Calculations on TaCu6Al5 [Cmmm] (+2.4% biaxial strain in the (001) plane, other dimensions held) with optB86b-vdW yield a density of states within about 0.4 eV of the Fermi level of 0.413 states/eV per atom. With r2SCAN, we obtain for U3Ru2NiAl3 [No. 189] (remark: doubtful) a volume of 18 Å³/atom. Calculations on Ga5AlN3As3 [No. 156] (biaxially strained by +2.4% in the (0001) plane, cell otherwise fixed) with HSE06 yield a calculated band gap of 0.0 eV. Calculations on Zn3SeTe2 [C222] (+0.75% biaxial strain in the (001) plane) with GLLB-SC yield a hole mass (harmonic mean over directions) of 0.283 m_e.